Calculated properties

With DFT-PBEsol, we obtain for PtPdF₈ (space group C2, monoclinic) (under uniaxial strain of +1% in the [100] direction, other dimensions fixed) a computed smallest valence-to-conduction band gap at the same k-point of 0.698 eV.